Calculated properties

[DFT (PBE)] AuInSeTe (R3m): lattice constant a = 4.537 Å, lattice constant c = 21.77 Å, density = 6.655 g/cm³, mean distance to the nearest neighbour = 2.718 Å, shortest distance between two atoms = 2.647 Å
[DFT (LDA)] NaCl-type tin telluride, (110) facet, 9.0 Å thick: ionization potential = 4.72 eV
[PBE+D3(BJ)] α-tin monoxide (P4/nmm), 2D sheet, N = 2 layers: cleavage energy = 0.58 J/m²
[MACE-MPA-0 (machine-learned potential)] Cd2Hg2TeSe3 (P3m1): formation energy = -0.40 eV per atom
[SevenNet-0+D3(BJ) (machine-learned potential)] Cs2TiCl4Br2 (Imm2), (110) facet, 6.0 Å thick: surface energy = 0.13 J/m²
[DFT (r2SCAN)] Pd2Au3Ag intermetallic (C2/m), (100) facet, 9.3 Å thick (remark: doubtful): work function = 5.06 eV
[DFT (PBEsol)] Ti2NbAl3 intermetallic (P-3m1): lattice constant a = 4.504 Å, lattice constant c = 5.481 Å, density = 4.649 g/cm³, mean distance to the nearest neighbour = 2.665 Å, shortest distance between two atoms = 2.627 Å
[PET-OMat-S (machine-learned potential)] MnFe2Co2 (Immm): bulk modulus = 94 GPa